Formula; Space group; System; experiment; Theory; Remark; Result
CrB4; Immm; phosphorus substituting for boron (PB), 1 in 24; -; GGA-PBEsol; -; N(E) within ~0.4 eV of E_F 0.158 states/eV per atom
MgCd4SeTe4; Cm; (010) facet, 4.5 Å film; -; LDA; doubtful: it includes the strain energy of another functional's geometry; surface formation energy 0.38 J/m²
BaPd6Sb4; P-6m2; arsenic substituting for antimony (AsSb) (9-fold site), 1 in 12; -; LDA; -; N(E) within ~0.4 eV of E_F 0.507 states/eV per atom
Co2Si3; P-3m1; (0001) surface, 18.5 Å film; -; LDA; -; work function 4.81 eV
Sr2CeIrO6; P2_1/c; (010) facet, 5.8 Å film; -; GGA-PBEsol; -; "average nearest-neighbor distance ⟨d_NN⟩ 2.068 Å; z_max − z_min of the slab's atomic positions 5.022 Å; minimum nearest-neighbour distance 1.874 Å"
Cd2ZnSSe2; P3m1; (11-20) facet, 8.3 Å film; -; r2SCAN+D4; -; E_vac − E_CBM 4.02 eV
La2Sc2In2O; I4/mmm; neutral missing oxygen atom (VO), 35-atom cell; -; LDA; -; N(E) within ~0.4 eV of E_F 0.786 states/eV per atom
At; Cmce; sheet, 2 layers; -; r2SCAN+D3(BJ); -; VBM depth below vacuum 5.86 eV
La6RhCo2; P-31m; (11-20) facet, 13.9 Å film; -; HSE; -; work function 2.62 eV
ordered Sn0.25Ge0.75; Cmcm; neutral missing tin atom (VSn), 32-atom cell; -; LDA; -; N(E) within ~0.4 eV of E_F 0.184 states/eV per atom
Li3ZnSc8Ni4; I4/mmm; -; -; GGA-PBEsol; -; "N(E) within ~0.4 eV of E_F 0.845 states/eV per atom; energy relative to the composition-weighted average of LiSc2Ni and ZnSc2Ni in their P4/mmm forms 2.973 meV per atom"
ZrNb2P; Cmcm; neutral zirconium antisite on the niobium site (ZrNb), 24-atom cell; -; optB88-vdW; -; N(E) within ~0.4 eV of E_F 0.631 states/eV per atom
Mg2NiS4; Imma; -; -; r²SCAN; -; "lattice constant a 7.055 Å; lattice constant b 7.210 Å; c lattice constant 10.39 Å; theoretical density 2.961 g/cm³; average nearest-neighbor distance ⟨d_NN⟩ 2.347 Å; avg. distance from Ni to its 6 NNs 2.334 Å"
Pb2SnSTe2; I4/mmm; -; -; MACE-MPA-0 (machine-learned potential); -; mean atomic volume 32.2 Å^3/atom
Ca2NiAgC; P4/mmm; B substituting for C, 1 in 6; -; optPBE-vdW; -; N(E) within ~0.4 eV of E_F 0.399 states/eV per atom
SrRuO3; I4/mcm; -; SrRuO3 (perovskite, Pnma): ordered moment 1.4 μB (for Ru, neutron diffraction); AM05; -; "N(E) within ~0.4 eV of E_F 0.598 states/eV per atom; spin polarisation near the Fermi level -13.22 %; largest local spin magnetic moment μ_spin 1.092 Bohr magnetons"
K2NiF4-type Ca2SiO4; I4/mmm; vanadium substituting for calcium, 1 in 10; -; r²SCAN; -; "total spin moment per cell 3 Bohr magnetons; largest local spin magnetic moment μ_spin 2.664 Bohr magnetons"
Zr2N2O; C2/m; (001) surface, 12.2 Å film; -; LDA; -; VBM depth below vacuum 5.75 eV
Ba2CdWO6; I4/m; calcium substituting for barium (CaBa), 1 in 6; -; GGA-PBEsol; -; energy of substitution 0.54 eV
ZnAg2SiS4; Fmm2; -; -; r²SCAN; -; m_e* 0.23 m0
Ta8Ni; I4/mmm; -; -; r²SCAN; -; N(E) within ~0.2 eV of E_F 0.802 states/eV per atom
Pd8In; -; (110) film, about 12 Å thick ({100} on the underlying cubic axes), with Pt for the outermost Pd; -; r²SCAN; -; work function 5.67 eV
Ba2UMnO6; Fm-3m; neutral U-on-Mn antisite, 40-atom cell; -; HSE; -; "calculated occupied-unoccupied gap 1.071 eV; total spin moment per cell 19 Bohr magnetons; largest local spin magnetic moment μ_spin 4.492 Bohr magnetons"
BaAg2GeS4; I222; (100) surface, 10.0 Å film; -; GGA-PBEsol; doubtful: a label or description may not fit the structure that was computed; E_vac − E_CBM 4.02 eV